Computed values

Within rVV10, a neutral Ca monovacancy (VCa) in Ca2LaN2 (R-3m, no. 166) (calculated in a cell of 35 atoms) is found to have an electronic density of states near the Fermi level (within about 0.4 eV) of 0.218 states/eV per atom. Within HSE06, SrPb3Ti4O12 (Amm2, no. 38) (remark: doubtful: it relaxed to a cell whose proportions differ from the given one's by over 8%) is found to have a calculated largest gap near EF of 3.506 eV and a calculated energy gap between occupied and unoccupied states of 3.506 eV. A neutral Au vacancy (next to 12 Cu) in Au3Cu8 (C2/m) (33-atom cell, Au-rich) was studied in PBEsol, where its ΔEf equals 1.72 eV. The (100) facet of KTlS (P21/m, no. 11) (16.7-Å-thick slab) was studied in vdW-DF3-opt1 (remark: doubtful: it includes the strain energy of another functional's geometry), where its specific surface energy equals 0.26 J/m^2. Within PBEsol, a (100) slab of SrMnSi (film thickness ~10 Å, plane indexed on the ordered lattice, Ca replacing the outermost Sr atoms) is found to have a net magnetization of 0.77 Bohr magnetons per atom. A Ge atom occupying an As lattice site (GeAs) in BaTa2As2O11 (R-3m, no. 166) (x_Ge = 25%) was studied in LDA, where its calculated largest gap near EF equals 2.396 eV and its calculated energy gap between occupied and unoccupied states equals 0.000 eV. An Au atom occupying a Pt lattice site (AuPt) (4-fold site) in Y2Pt3ZnGa4 (C222, no. 21) (1 of 9 replaced) was studied in HSE06, where its electronic density of states near the Fermi level (within about 0.4 eV) equals 0.410 states/eV per atom. A Ti atom occupying an In lattice site (TiIn) in In4PAs2Sb (I-42m, no. 121) (1 of 16 replaced) was studied in r2SCANh, where its calculated energy gap between occupied and unoccupied states equals 0.699 eV, its net μ_spin per cell equals 1 μB and its highest spin moment of any atom equals 0.872 μB.